First-principles data

- monoclinic HfO2 (space group P21/c), F on O's site next to Y on Hf's site, charge 0, on the O site with 3 Hf at 2.04 to 2.14 Å: DFT (r2SCAN) (remark: such values missed their lab check, which had only other elements; the frozen core may make Hf's shifts 10 to 20% too large) initial-state Hf 4f core-level binding energy shift relative to the pristine crystal for an atom 2.8 Å from the defect center 0.23 eV, initial-state Hf 4f core-level binding energy shift relative to the pristine crystal for an atom 3.1 Å from the defect center 0.25 eV